We ran DFT (PBEsol) on a 3-atom Mg cluster on bare RuO2(110) (remark: the slab's magnetism may be an artefact; the same calculation in r2SCAN+rVV10 missed its lab check; reactions weren't searched for, so a lower one may exist) and found that its relative energy of the surface-bond-cleaving geometry versus the lowest-lying intact geometry is -0.42 eV.
When Ti ad-cluster of 2 atoms on Rh(111) is calculated with DFT (PBEsol) (remark: the same calculation in r2SCAN+rVV10 missed its lab check; reactions weren't searched for, so a lower one may exist), the relative energy of the surface-bond-cleaving geometry versus the lowest-lying intact geometry is -0.34 eV.
When Mn_2 on clean C54 TiSi$_2$(001) is calculated with r²SCAN+rVV10 (remark: the thin slab distorts; the surface is metastable, as it has a lower form; this method missed its lab check; reactions weren't searched for, so a lower one may exist), the relative energy of the surface-bond-cleaving geometry versus the lowest-lying intact geometry is -1.45 eV.
We ran r²SCAN+rVV10 on Fe_5 on unpassivated Si(100) p(2×2) (buckled-dimer reconstruction) (remark: this method missed its lab check; reactions weren't searched for, so a lower one may exist) and found that its relative energy of the surface-bond-cleaving geometry versus the lowest-lying intact geometry is -0.28 eV.
We ran r²SCAN+rVV10 on Zn_6 on Ru(0001) with every fcc hollow filled by H (remark: this method missed its lab check; reactions weren't searched for, so a lower one may exist) and found that its relative energy of the surface-bond-cleaving geometry versus the lowest-lying intact geometry is -0.26 eV.
When Re ad-cluster of 2 atoms on Al(111) is calculated with r²SCAN+rVV10 (remark: this method missed its lab check; reactions weren't searched for, so a lower one may exist), the relative energy of the surface-bond-cleaving geometry versus the lowest-lying intact geometry is -3.19 eV.